First-principles data

Cu (copper) (Fm-3m, No. 225), I atom adsorption on the (100) surface, surface: vicinal (9 -1 1) (no reconstruction), step-edge direction: [011], terrace width: 11.4 Å, coverage: 1 I per 7.6 Å of step, adsorption site: step, coordination: 2 Cu (step edge) + 1 Cu (step foot)
functional: RPBE on rescaled PBEsol geometries
remark: not checked against measurements
E − E(most stable terrace site): 0.06 eV